Simulation summary

| Compound | Symmetry | Functional | Real part of the dielectric function at 633 nm | Imaginary permittivity ε″ at 633 nm |
|---|---|---|---|---|
| NbTa₄GeB₂ | No. 140 | r2SCAN | 3.8 | 22 |
| Ir₂La₃Ge₄ | No. 12 | r2SCAN | 3.2 | 19 |
| NiAgF₂ | No. 166 | r2SCAN+U+rVV10 | -1.4 | 0.49 |
| Zn₄NbHf₅ | No. 123 | r2SCAN | 4.6 | 25 |
| Bi₅InSr₂ | No. 139 | r2SCAN+rVV10 | -20 | 16 |
| AuSmAs₂ | No. 62 | r2SCAN | 12 | 20 |
| Y2ScSe3 | Immm | r2SCAN | -4.7 | 3.1 |
| PtIr₂Rh₉ | No. 123 | r2SCAN | -37 | 34 |
| AgZrB | No. 164 | r2SCAN | -8.2 | 16 |
| Au₂CuBa₂ | No. 12 | r2SCAN | -5.2 | 12 |
| Mo₂WNb | No. 216 | r2SCAN | -2.8 | 26 |
| Zn₃PtLa₂Ge₄ | No. 115 | r2SCAN | -4.4 | 25 |